Simulation summary

crystal & symmetry & experiment & method & remark & E_f [eV/atom] \\
\hline
lanthanum cobalt aluminum arsenide (La2Co2AlAs) & P4mm & - & PW91 & doubtful: it includes the strain energy of another functional's geometry & -0.6 \\
In3Al3NSb5 & P3m1 & - & rev-vdW-DF2 & - & 0.1 \\
Sr2HfZrO6 & P4/mmm & - & PBEsol & - & -3.4 \\
intermetallic RuCo4Cu & C2/m & - & PBE & - & 0.2 \\
FePdOSe & Pm & - & PBEsol & doubtful: it includes the strain energy of another functional's geometry & -0.3 \\
TaNb3As2P2 & Pmm2 & - & PBE & doubtful: it includes the strain energy of another functional's geometry & -0.8 \\
zinc indium lead oxide (ZnIn2PbO6) & P-6m2 & - & PBE & - & -1.1 \\
rutile HfO2 & P42/mnm & HfO2 (phase not stated): formation enthalpy -266 kcal/mol, or -3.84 eV/atom (298 K) & SCAN & doubtful: it includes the strain energy of another functional's geometry & -3.9 \\
titanium iridium cobalt germanide (Ti4IrCo6Ge6) & Im-3m & - & PBE & - & -0.5 \\
Fe3Cu3Sb2 & P-4m2 & - & r2SCAN & - & 0.2 \\
Nb2CN & Fd-3m & - & SevenNet-0 (machine-learned potential) & - & -0.8 \\
intermetallic Cr3Co3Ir2 & P-6m2 & - & LDA & - & -0.1 \\
tantalum niobium nitride (TaNbN2) & P3m1 & - & PBE & - & -0.8 \\
tin oxide (Sn6O) & P-31m & - & rev-vdW-DF2 & - & -0.2 \\
AlB6N4P3 & Cm & - & AM05 & - & -0.6 \\
strontium hafnium niobium oxide (Sr2HfNbO6) & P4/mmm & - & LDA & doubtful: it includes the strain energy of another functional's geometry & -3.4 \\
intermetallic Ag3Sn & Pm-3m & Ag3Sn (Pmmn): formation enthalpy -16.8 kJ/mol (298 K) & PBEsol & - & 0.0 \\
WNbSe4 & P-6m2 & - & PET-OMat-S (machine-learned potential) & doubtful: it includes the strain energy of another functional's geometry & -0.7 \\
magnesium cadmium oxide (Mg5Cd2O7) & C2/m & - & SevenNet-0 (machine-learned potential) & - & -2.2 \\
YInSi2O7 & C2 & - & PBEsol & doubtful: it includes the strain energy of another functional's geometry & -2.8 \\
intermetallic TiWAl2Co2 & Imm2 & - & PBE & - & -0.3 \\
intermetallic LuNiAl4 & Cmcm & - & PBE & - & -0.5 \\
NaBa4Sb3O & I4/mcm & - & PBE & - & -1.3 \\
Mo2S3Te & Imm2 & - & LDA & - & -0.9 \\